DFT results

Compound  Case  Method  Remark  Quadrupole coupling C_Q of ¹⁷O [MHz]  Field-gradient asymmetry η
InGaZnO₄ (amorphous, low density, 4.75 g/cm³)  O atom (of a hydroxyl; neighbours Zn at 2.05 Å (which has 4 O), In at 2.10 Å (5 O), Zn at 2.10 Å (4 O); H at 1.042 Å; 1.04 Å from the defect) at interstitial H (charge +1; as a hydroxyl; nearest metals Zn at 2.5 Å, In at 2.6 Å, Ga at 2.6 Å, Zn at 2.6 Å and Zn at 2.8 Å)  LAK on r2SCAN geometries  such values missed their lab check; a learned potential made the glass; includes a lasting rearrangement of the glass  3.58  0.68